Simulation summary

crystal; symmetry; case; method; remark; result
monoclinic Ga₂O₃; -; calcium substitutional on gallium paired with a vacant gallium site (Ca(Ga)–Va(Ga)), on two Ga sites with 4 and 6 O neighbours (mean bond lengths 1.84 and 2.00 Å, respectively), total moment 2 μB at q = +2 and 1 μB at q = +1, metastable geometry at q = +2 and +1; HISS; "one charge is never the lowest (negative U); the same atoms are lower as another defect; may be a broken-symmetry spin state; such values missed their lab check"; "relaxation energy (charge +2, from the geometry of charge +1) 1.19 eV; Huang Rhys factor (charge +2, from the geometry of charge +1) 30; effective phonon energy (charge +2, along the +2/+1 configuration coordinate) 34 meV; relaxation energy (charge +1, from the geometry of charge +2) 1.47 eV; Huang Rhys factor (charge +1, from the geometry of charge +2) 34; effective phonon energy (charge +1, along the +2/+1 configuration coordinate) 39 meV"
InGaZnO4; P2/m; N on O's site next to Si on Ga's site, with its cations ordered, on the O site with 2 Ga + 2 Zn neighbours at a mean 2.03 Å, net spin 0 μB at charge +2 and 1 μB at charge +1, in a metastable form at charge +2; DD-r2SCAN; "a lower electronic state was found; from an extrapolated curve; such values missed their lab check"; relaxation energy (charge +1, from the geometry of charge +2) 4.78 eV